Calculated properties

Crystal & Symmetry & System & Functional & Remark & Surface energy [J m⁻²] \\
\hline
CaZn3Ge2 (100) surface & C2/m & 21.5 Å thick film & vdW-DF2 & doubtful: it includes the strain energy of another functional's geometry & 0.8 \\
iron diboride (FeB2) & P63/mmc & (10-10) face, 9.6 Å thick film & rev-vdW-DF2 & doubtful: it includes the strain energy of another functional's geometry & 2.7 \\
MoCoGe4 (010) surface & Pmc21 & 16.1 Å thick film & HSE06 hybrid DFT & doubtful: it includes the strain energy of another functional's geometry & 2.0 \\
Ca2MgNi2 (100) surface & Immm & 10.3 Å thick film & OFR2 & doubtful: it includes the strain energy of another functional's geometry & 1.0 \\
HfGeS (100) surface & P4/nmm & 7.2 Å thick film & DFT (PBEsol) & - & 1.3 \\
BiInSe3 (100) surface & Pnma & 14.7 Å thick film & WC & doubtful: it includes the strain energy of another functional's geometry & 0.4 \\
PbTe2 (100) surface & Pnnm & 9.2 Å thick film & DFT (PBEsol) & - & 0.4 \\
ordered Hf0.5Ti1.5CAs (11-20) surface & P3m1 & 8.0 Å thick film & HSE06 hybrid DFT & doubtful: it includes the strain energy of another functional's geometry & 2.1 \\